| crystal | case | theory | remark | Ir 4f7/2 binding energy (referenced to the Fermi level, calibrated to one measured line) [eV] | binding energy offset of the iridium 4f7/2 photoemission peak from the substrate's own peak [eV] |
|---|---|---|---|---|---|
| clean Ir(111) | surface Ir atom (bonded to 9 Ir, and to Ti of the adsorbate; 0.1 Å above the adsorbate-free surface's top heavy atom; one of 2 alike) beside the adsorbed product of the step Ti(NMe2)3* → Ti(NMe2)2* + NMe2* (earlier: Ti(NMe2)4 dissociates at its bond to NMe2), θ = 0.98 nm⁻² | PBEsol ΔSCF on r2SCAN+rVV10 geometries | its lab check passed, but had no case like this; the product may have lower forms | 60.35 | -0.46 |